When the bismuth (1 0 0) surface (space group C2/m) (top layer Bi, then Bi) is calculated with r2SCAN+rVV10, the mean in-plane tensile surface stress is 0.2 N/m.